When C4H11NO2 (space group No. 14) (at 1.5 GPa) is calculated with rVV10 (remark: doubtful: two programs disagree under rVV10), the directionally averaged hole effective mass (harmonic mean) is 1.504 m_e.
When C6N6O3 (space group No. 4) (biaxially strained by +2.25% in the (001) plane, cell otherwise fixed) is calculated with PBEsol+D3, the calculated E_g^dir is 2.887 eV.